Calculated properties

1. Co2Sb2Se5 [P21/m]: r2SCAN+rVV10 site magnetic moment (max.) 1.90 μ_B, magnetisation μ0M 0.00 T, FM stabilisation energy against the most favourable competing order -102 meV per magnetic atom
2. monoclinic Fe2LiO4Rb [P2_1/c]: r2SCAN+U site magnetic moment (max.) 3.67 μ_B, magnetisation μ0M 0.00 T, FM stabilisation energy against the most favourable competing order -308 meV per magnetic atom